| Crystal | Symmetry | Theory | Remark | Result |
|---|---|---|---|---|
| wurtz-stannite AgCd$_{2}$GaSe$_{4}$ | - | r2SCAN and r2SCAN+rVV10 | signs depend on the cell's orientation | r$_{33}$^ion 1.15 pm/V; r$_{23}$^ion -0.66 pm/V; r$_{13}$^ion -0.58 pm/V; r$_{51}$^ion -0.55 pm/V; r$_{42}$^ion -0.46 pm/V |
| monoclinic Na3YCl6 | P21/c | r2SCAN+rVV10 | - | upper limit of the phonon spectrum 318 cm-1; highest LO phonon frequency at Γ 318 cm-1; average phonon wavenumber 147 cm-1; Debye temp. (from avg. phonon frequency) 281 K; largest gap in the vibrational density of states (VDOS) 0 cm-1; phonon zero-point energy E$_{ZP}$ 27.3 meV per atom |